{"compound": "Pt2 S6 Ti1", "space_group": "C2/m", "method": "HSE06+D3(BJ)", "remark": "doubtful", "hole conductivity effective mass (directional harmonic mean) [mₑ]": 0.918}